DFT results

When the (100) surface plane of Mn1 Ti1 V2 in Immm, orthorhombic (8.8 Å thin film) is calculated with DFT-r2SCAN (remark: doubtful), the WF is 3.77 eV. We ran r²SCAN+SOC on the (001) surface plane of Ba1 Ru1 Y3 in Pmma, orthorhombic (13.3 Å thin film) and found that its WF is 2.75 eV. When the (10-10) surface plane of Co1 Nb2 Ni3 in P63/mmc, hexagonal (4.1 Å thin film) is calculated with DFT-HSE06 (remark: doubtful), the WF is 3.93 eV. When the (110) surface plane of Mn1 Rh3 Zr4 in P4/mmm, tetragonal (9.1 Å thin film) is calculated with vdW-DF3-opt1, the WF is 4.16 eV. When the (110) surface of YHf4Ru5 in P4/mmm (9.1 Å film) is calculated with DFT-r2SCAN, the WF is 4.23 eV. We ran DFT-HSE06 on the (100) surface of GdFe2B2 in I4/mmm (7.2 Å film) and found that its WF is 4.16 eV. When the (110) surface plane of Ag1 Mg1 P1 in F-43m, cubic (6.4 Å thin film) is calculated with DFT-PBEsol (remark: doubtful), the WF is 4.19 eV. We ran DFT-PBEsol on a (001) film of Mn1 Si2 (t ≈ 15 Å, outermost Si atoms replaced with Au) and found that its WF is 4.89 eV. When the (111) surface plane of C1 In2 Y6 in Fm-3m, cubic (11.2 Å thin film) is calculated with DFT-PBEsol, the WF is 3.59 eV. When the (110) surface plane of Au5 Pt4 in I4/mmm, tetragonal (18.1 Å thin film) is calculated with AM05, the WF is 5.61 eV. When the (101) surface plane of La4 Mg5 Y1 in P4/mmm, tetragonal (11.4 Å thin film) is calculated with BLYP, the WF is 1.83 eV. When a (101) film of Cr1 W2 (slab thickness ca. 12 Å, Miller indices {310} referred to the underlying cubic lattice) is calculated with DFT-HSE06, the WF is 3.69 eV. When the (10-11) surface plane of S2 Se1 Y4 in R-3m, rhombohedral (16.6 Å thin film) is calculated with DFT-PBEsol, the WF is 3.54 eV. When the (10-11) surface plane of Au3 Ba4 in R-3m, rhombohedral (9.4 Å thin film) is calculated with r²SCAN+rVV10, the WF is 2.56 eV. We ran SOGGA on the (100) surface plane of Ba1 Bi2 Zn2 in I4/mmm, tetragonal (7.5 Å thin film) and found that its WF is 3.48 eV. When the (110) surface plane of Cu1 Ni2 Ti1 in P4/mmm, tetragonal (8.6 Å thin film) is calculated with vdW-DF3-opt1, the WF is 4.76 eV. When the (010) surface plane of Au3 Ga1 Sn1 in P21/m, monoclinic (6.3 Å thin film) is calculated with WC, the WF is 4.48 eV. We ran DFT (LDA) on the (10-10) surface plane of Hf1 N2 Ta1 in P-3m1, trigonal (10.3 Å thin film) and found that its WF is 3.42 eV. When a (001) film of Hf2 Ta3 (~9 Å thick ({433} of the parent cubic lattice), outermost Hf replaced by Ti) is calculated with DFT-HSE06, the WF is 3.63 eV. We ran DFT-r2SCAN on the (110) surface plane of Pt3 Sb2 in Ibam, orthorhombic (11.1 Å thin film) and found that its WF is 4.56 eV. When the (010) surface of Ru3GaAl2 in Cmmm (19.0 Å film) is calculated with DFT-PBEsol, the WF is 4.85 eV. When the (010) surface plane of Ga2 Pd1 Y1 in Cmcm, orthorhombic (10.0 Å thin film) is calculated with vdW-DF2, the WF is 3.15 eV. We ran DFT-r2SCAN on the (100) surface of MoCo2Ni in I-4m2 (3.5 Å film) and found that its WF is 4.56 eV. When the (110) surface plane of Ru1 Ti3 in P4/mmm, tetragonal (4.3 Å thin film) is calculated with WC, the WF is 3.64 eV. When the (010) surface plane of In2 Sc3 Se6 in C2/m, monoclinic (17.3 Å thin film) is calculated with r²SCAN+SOC, the WF is 5.09 eV. When the (110) surface of WAg in Cmme (10.3 Å film) is calculated with HSEsol, the WF is 4.42 eV. When the (10-10) surface plane of Ba1 Pt3 in R-3m, rhombohedral (7.9 Å thin film) is calculated with DFT-PBEsol, the WF is 4.08 eV. We ran DFT (LDA) on the (110) surface plane of Al1 Cu1 Ir1 Zr1 in F-43m, cubic (6.6 Å thin film) and found that its WF is 3.86 eV. When the (010) surface of NiCu5 in Amm2 (7.5 Å film) is calculated with DFT-PBEsol, the WF is 4.48 eV. When the (001) surface plane of Co1 Mg4 in C2/c, monoclinic (15.6 Å thin film) is calculated with rMS-RPBEl (remark: doubtful), the WF is 3.22 eV. We ran DFT-HSE06 on the (11-20) surface plane of As1 C2 Hf4 In1 in P-6m2, hexagonal (5.0 Å thin film) and found that its WF is 3.74 eV. We ran DFT-r2SCAN on a (10-10) film of Ni1 Ru2 Sc3 Sn3 (ca. 13 Å thick, in the ordered crystal's own setting) and found that its WF is 3.95 eV.